* reaction N2* → 2 N* on Co/Si-terminated CoSi(100) precovered with 15.4 Si per nm², cell cross-section 1.17 nm^2: optB88-vdW//rev-vdW-DF2 (remark: the same calculation in rev-vdW-DF2 missed its lab check on clean surfaces' barriers; the surface itself rearranges; it binds differently on the clean surface) change in transition-state energy from the clean surface, with both energies relative to the gas -1.02 eV